| crystal | symmetry | case | theory | remark | result |
|---|---|---|---|---|---|
| monoclinic ZrO2 | No. 14 | Ni-for-Zr substitution (Ni(Zr)) | r2SCAN with HSE06 band edges | this method missed its lab check on levels | zero-phonon line for electron capture in charge state -1 3.33 eV; lattice relaxation energy for electron capture by the -1 charge state 1.01 eV; avg. phonon energy (e⁻ capture at q = -1) 69 meV; lower limit on the Huang–Rhys factor for electron capture by a center of charge -1 14.6; classical ΔE_b for nonradiative electron capture at charge -1 1.32 eV; PL FWHM (300 K, electron capture, initial charge -1) 0.67 eV |
| molybdenite (MoS2) | No. 194 | Zr-for-Mo substitution (Zr(Mo)) | r2SCAN+rVV10 with HSE06 band edges | - | ZPL (h⁺ capture at q = -2) 0.79 eV; reorganisation energy λ for hole capture by a centre of charge -2 0.01 eV; PL FWHM (300 K, hole capture, initial charge -2) 0.06 eV |
| Pb2ZrTiO6 | R3m | W on Zr's site | DD-RSH-CAM | - | ZPL (h⁺ capture at q = +1) 3.15 eV; reorganisation energy λ for hole capture by a centre of charge +1 1.12 eV; average phonon energy for hole capture in charge state +1 76 meV; classical hole capture barrier (q = +1) 0.92 eV; peak emission energy E_em for hole capture at charge +1 (if radiative) 2.03 eV; PL FWHM (300 K, hole capture, initial charge +1) 0.72 eV |
| h-BN | No. 194 | Ta at an interstitial site (Ta(i)) | r2SCAN+rVV10 with HSE06 band edges | a lower state may be missing | ZPL (h⁺ capture at q = 0) 3.00 eV; reorganisation energy λ for hole capture by a centre of charge 0 0.49 eV; average phonon energy for hole capture in charge state 0 103 meV; HR factor S, lower limit (h⁺ capture, charge state 0) 4.8; classical hole capture barrier (q = 0) 3.19 eV; PL FWHM (300 K, hole capture, initial charge 0) 0.54 eV |
| zinc blende GeSi | No. 216 | Na-for-Ge substitution (Na(Ge)) | DD-RSH-CAM | not converged with the cell's size | ZPL (h⁺ capture at q = -2) 0.71 eV |
| MgO | Fm-3m | vanadium (V, which isn't a vacancy) on Mg's site | r2SCAN with HSE06 band edges | this method missed its lab check on levels | ZPL (h⁺ capture at q = 0) 3.76 eV; reorganisation energy λ for hole capture by a centre of charge 0 1.27 eV; average phonon energy for hole capture in charge state 0 75 meV; HR factor S, lower limit (h⁺ capture, charge state 0) 17.0; classical hole capture barrier (q = 0) 1.21 eV; PL FWHM (300 K, hole capture, initial charge 0) 0.77 eV |
| α-Al2O3 | No. 167 | Ca-for-Al substitution (Ca(Al)) | DD-RSH-CAM | a lower state may be missing; a charge may not be stable; this method missed its lab check on levels | zero-phonon line for electron capture in charge state 0 7.80 eV; lattice relaxation energy for electron capture by the 0 charge state 1.91 eV; avg. phonon energy (e⁻ capture at q = 0) 89 meV; lower limit on the Huang–Rhys factor for electron capture by a center of charge 0 21.4; classical ΔE_b for nonradiative electron capture at charge 0 4.54 eV; luminescence peak if a centre of charge 0 captures an electron radiatively 5.89 eV |
| monoclinic HfO2 | No. 14 | Fe at an interstitial site (Fe(i)) | r2SCAN with HSE06 band edges | a lower state may be missing | ZPL (h⁺ capture at q = +1) 3.27 eV; reorganisation energy λ for hole capture by a centre of charge +1 1.11 eV; average phonon energy for hole capture in charge state +1 61 meV; HR factor S, lower limit (h⁺ capture, charge state +1) 18.1; classical hole capture barrier (q = +1) 1.04 eV; PL FWHM (300 K, hole capture, initial charge +1) 0.68 eV |
| HfZrO4 | P-1 | Cu on Zr's site, an ordered alloy | r2SCAN with HSE06 band edges | this method missed its lab check on levels | zero-phonon line for electron capture in charge state -1 3.49 eV; lattice relaxation energy for electron capture by the -1 charge state 0.99 eV; avg. phonon energy (e⁻ capture at q = -1) 49 meV; classical ΔE_b for nonradiative electron capture at charge -1 1.57 eV; PL FWHM (300 K, electron capture, initial charge -1) 0.60 eV |
| α-BeO | - | Co-for-Be substitution (Co(Be)) | r2SCAN with HSE06 band edges | this method missed its lab check on levels | ZPL (h⁺ capture at q = -1) 6.44 eV; reorganisation energy λ for hole capture by a centre of charge -1 1.11 eV; average phonon energy for hole capture in charge state -1 106 meV; HR factor S, lower limit (h⁺ capture, charge state -1) 10.5; classical hole capture barrier (q = -1) 6.38 eV; PL FWHM (300 K, hole capture, initial charge -1) 0.82 eV |
| ferroelectric LiTaO3 | - | H-for-O substitution (H(O)) | HSE06 hybrid DFT | this method missed its lab check on levels | ZPL (h⁺ capture at q = 0) 5.00 eV; reorganisation energy λ for hole capture by a centre of charge 0 0.97 eV; average phonon energy for hole capture in charge state 0 90 meV; HR factor S, lower limit (h⁺ capture, charge state 0) 10.7; classical hole capture barrier (q = 0) 4.19 eV; peak emission energy E_em for hole capture at charge 0 (if radiative) 4.03 eV |
| β-SiC | - | Ir-for-Si substitution (Ir(Si)) | r2SCAN with HSE06 band edges | - | ZPL (h⁺ capture at q = 0) 2.00 eV; reorganisation energy λ for hole capture by a centre of charge 0 0.26 eV; average phonon energy for hole capture in charge state 0 86 meV; HR factor S, lower limit (h⁺ capture, charge state 0) 3.1; classical hole capture barrier (q = 0) 2.88 eV; PL FWHM (300 K, hole capture, initial charge 0) 0.37 eV |
| zinc blende GaAs | No. 216 | P-for-Ga substitution (P(Ga)) | DD-RSH-CAM | - | zero-phonon line for electron capture in charge state +2 0.90 eV |
| sinoite (Si2ON2) | - | Ca-for-Si substitution (Ca(Si)) | HSE06 hybrid DFT | - | zero-phonon line for electron capture in charge state -1 4.31 eV; lattice relaxation energy for electron capture by the -1 charge state 1.81 eV; avg. phonon energy (e⁻ capture at q = -1) 73 meV; classical ΔE_b for nonradiative electron capture at charge -1 0.86 eV; luminescence peak if a centre of charge -1 captures an electron radiatively 2.50 eV; PL FWHM (300 K, electron capture, initial charge -1) 0.91 eV |
| B-Nb2O5 | No. 15 | Al at an interstitial site (Al(i)) | HSE06 hybrid DFT | a lower state may be missing; this method missed its lab check on levels | ZPL (h⁺ capture at q = +2) 3.62 eV; reorganisation energy λ for hole capture by a centre of charge +2 0.96 eV; average phonon energy for hole capture in charge state +2 87 meV; HR factor S, lower limit (h⁺ capture, charge state +2) 11.1; classical hole capture barrier (q = +2) 1.84 eV; peak emission energy E_em for hole capture at charge +2 (if radiative) 2.66 eV |
| anatase (TiO2) | - | Co at an interstitial site (Co(i)) | r2SCAN with HSE06 band edges | a lower state may be missing | ZPL (h⁺ capture at q = +2) 2.11 eV; reorganisation energy λ for hole capture by a centre of charge +2 1.14 eV; average phonon energy for hole capture in charge state +2 60 meV; HR factor S, lower limit (h⁺ capture, charge state +2) 19.0; classical hole capture barrier (q = +2) 0.21 eV; PL FWHM (300 K, hole capture, initial charge +2) 0.68 eV |
| α-quartz SiO2 | - | Sc-for-Si substitution (Sc(Si)) | HSE06 hybrid DFT | not checked against measurements | zero-phonon line for electron capture in charge state 0 6.35 eV; lattice relaxation energy for electron capture by the 0 charge state 1.43 eV; avg. phonon energy (e⁻ capture at q = 0) 85 meV; lower limit on the Huang–Rhys factor for electron capture by a center of charge 0 16.7; classical ΔE_b for nonradiative electron capture at charge 0 4.24 eV; luminescence peak if a centre of charge 0 captures an electron radiatively 4.92 eV |
| MgAl2O4 spinel | - | Cu-for-Al substitution (Cu(Al)) | DD-RSH-CAM | this method missed its lab check on levels | zero-phonon line for electron capture in charge state 0 5.45 eV; lattice relaxation energy for electron capture by the 0 charge state 1.52 eV; avg. phonon energy (e⁻ capture at q = 0) 80 meV; lower limit on the Huang–Rhys factor for electron capture by a center of charge 0 18.9; classical ΔE_b for nonradiative electron capture at charge 0 2.53 eV; luminescence peak if a centre of charge 0 captures an electron radiatively 3.92 eV |
| hexagonal GeO2 | - | F at an interstitial site (F(i)) | DD-RSH-CAM | a lower state may be missing; this method missed its lab check on levels | zero-phonon line for electron capture in charge state 0 4.64 eV; lattice relaxation energy for electron capture by the 0 charge state 2.38 eV; luminescence peak if a centre of charge 0 captures an electron radiatively 2.26 eV; PL FWHM (300 K, electron capture, initial charge 0) 0.98 eV |
| cubic SrTiO3 | No. 221 | W at an interstitial site (W(i)) | HSE06 hybrid DFT | a lower state may be missing; an unsure finite-size correction; this method missed its lab check on levels | ZPL (h⁺ capture at q = +5) 2.06 eV; reorganisation energy λ for hole capture by a centre of charge +5 0.96 eV; average phonon energy for hole capture in charge state +5 65 meV; HR factor S, lower limit (h⁺ capture, charge state +5) 14.8; classical hole capture barrier (q = +5) 0.31 eV; peak emission energy E_em for hole capture at charge +5 (if radiative) 1.09 eV |
| tetragonal MgF2 | - | Zn at an interstitial site (Zn(i)) | r2SCAN with HSE06 band edges | a lower state may be missing | ZPL (h⁺ capture at q = 0) 6.35 eV; reorganisation energy λ for hole capture by a centre of charge 0 2.20 eV; average phonon energy for hole capture in charge state 0 49 meV; classical hole capture barrier (q = 0) 1.95 eV; PL FWHM (300 K, hole capture, initial charge 0) 0.90 eV |
| cubic BAs | No. 216 | Na-for-B substitution (Na(B)) | DD-RSH-CAM | not converged with the cell's size | ZPL (h⁺ capture at q = -1) 1.06 eV; reorganisation energy λ for hole capture by a centre of charge -1 0.31 eV; average phonon energy for hole capture in charge state -1 42 meV; classical hole capture barrier (q = -1) 0.46 eV; peak emission energy E_em for hole capture at charge -1 (if radiative) 0.75 eV; PL FWHM (300 K, hole capture, initial charge -1) 0.33 eV |
| zinc blende AlP | - | Sn-for-P substitution (Sn(P)) | HSE06 hybrid DFT | not checked against measurements | ZPL (h⁺ capture at q = -1) 1.23 eV; reorganisation energy λ for hole capture by a centre of charge -1 0.29 eV; average phonon energy for hole capture in charge state -1 43 meV; HR factor S, lower limit (h⁺ capture, charge state -1) 6.8; classical hole capture barrier (q = -1) 0.75 eV; peak emission energy E_em for hole capture at charge -1 (if radiative) 0.94 eV |
| C | Fd-3m | Al on C's site | DD-RSH-CAM | this method missed its lab check on levels | zero-phonon line for electron capture in charge state 0 4.44 eV; lattice relaxation energy for electron capture by the 0 charge state 0.20 eV; avg. phonon energy (e⁻ capture at q = 0) 146 meV; lower limit on the Huang–Rhys factor for electron capture by a center of charge 0 1.4; classical ΔE_b for nonradiative electron capture at charge 0 21.99 eV; luminescence peak if a centre of charge 0 captures an electron radiatively 4.24 eV |